DFT results

With HSE06 on r2SCAN geometries, we obtain for a Zn atom (bonded to 4 O; 3.54 Å from the defect) at interstitial H (charge +1; as a hydroxyl; nearest metals Zn at 2.6 Å, Ga at 2.6 Å, Zn at 2.7 Å, In at 2.8 Å and In at 3.2 Å) in a-InGaZnO4 obtained at a quenching rate of 3 K ps⁻¹ (remark: such values missed their lab check; a learned potential made the glass; includes a lasting rearrangement of the glass) a ⁶⁷Zn NMR quadrupolar coupling parameter C_Q of -13.4 MHz.
Calculations on a Zn atom (bonded to 4 O; 2.70 Å from the defect) at interstitial H (charge -1; as a hydroxyl; nearest metals Ga at 2.4 Å, Ga at 2.5 Å, Zn at 2.6 Å, Zn at 2.7 Å and In at 2.8 Å) in amorphous 1:3:2 indium-gallium-zinc oxide with r2SCAN meta-GGA (remark: such values missed their lab check; a learned potential made the glass; metals trap two of the electrons, and in HSE06 such forms are almost never as stable as charge +1) yield a ⁶⁷Zn NMR quadrupolar coupling parameter C_Q of -29.3 MHz and an asymmetry ηQ of the quadrupole coupling tensor of 0.73.